| Crystal | Symmetry | Case | Theory | Remark | Result | experiment |
|---|---|---|---|---|---|---|
| AuCuF6 | R-3 | Zn substituting for Au, 1 in 4 | LDA | doubtful: a missing or small moment may come from starting with too little spin, or none | total spin magnetic moment of the cell 0.000 μB; maximum spin magnetic moment on a single atom 0.000 μB | - |
| ilmenite CdSnO3 | - | - | HSE06 | - | theoretical widest band gap in the vicinity of the Fermi level 2.795 eV; theoretical energy gap between occupied and unoccupied states 2.795 eV | band gap 3.07 eV (ilmenite) |
| In3N2As | P3m1 | germanium-on-arsenic substitution (GeAs) (site 2 of 2), site fraction 1/6 | r²SCAN | - | length of lattice vector a 3.734 Å; c-axis lattice parameter 19.10 Å; average bond length at the dopant site (4 nearest neighbors) 2.557 Å; atomic volume change ΔΩ/Ω_0 -0.236 % | - |
| (110)-oriented rutile-type RuO2 surface | - | film 12.6 angstroms in thickness | r²SCAN | - | E_surf 1.41 J m-2 | - |
| (110)-oriented FePdAl2 surface | P4/mmm | film 4.1 angstroms in thickness | BEEF-vdW | - | DOS near E_F (about ±0.2 eV) 0.514 states/eV per atom; spin polarization near the Fermi level 19.27 %; maximum spin magnetic moment on a single atom 2.332 μB | - |
| La6BiSb3Te2 | P-1 | barium-on-lanthanum substitution (BaLa) (next to 1 Bi, 3 Sb and 2 Te), site fraction 1/18 | WC | doubtful: it includes the strain energy of another functional's geometry | energy of substitution 0.11 eV | - |
| Co3Pt2Ni4 | C2/m | - | EAM (force field) | - | min. optical phonon freq. at Γ (imag. as negative) 72.99 cm⁻¹ | - |
| BaPdIn | P213 | - | PET-OMat-S (machine-learned potential) | - | ΔE_f -0.58 eV atom⁻¹ | - |
| Ti3TaIn2 | P-3m1 | (10-10) surface, 12.1 Å film | GGA-PBEsol | - | E_surf 2.02 J m-2 | - |
| FeRu2Ir8 | Cm | - | r²SCAN | not the ground state | net magnetic moment μ 0.28 μB/atom | - |
| CdZn4S3Te2 | Imm2 | (100) surface, 8.1 Å film | PET-OMAD-S+D3(BJ) (machine-learned potential) | - | E_surf 0.57 J m-2 | - |
| Hg3Mg2S4Se | Imm2 | - | SevenNet-l3i5 (machine-learned potential) | - | max. Γ phonon freq. (computed cell) 251.4 cm⁻¹ | - |
| Co2AuCu3Sn6 | P312 | iron-on-cobalt substitution (FeCo) (next to 2 Cu and 6 Sn), site fraction 1/6 | LDA | doubtful: it includes the strain energy of another functional's geometry | energy of substitution 0.55 eV | - |
| (11-20)-oriented SrSnO3 surface | R-3c | film 8.6 angstroms in thickness | HISS | - | EA 3.92 eV | - |
| CuCo2As2O8 | P-1 | (001) surface, 6.2 Å film | r²SCAN | - | valence band maximum below the vacuum level 6.58 eV | - |
| Mg3RhAg2 | P-3m1 | neutral Mg-on-Rh antisite, 48-atom cell | TM | - | DOS near E_F (about ±0.4 eV) 0.341 states/eV per atom | - |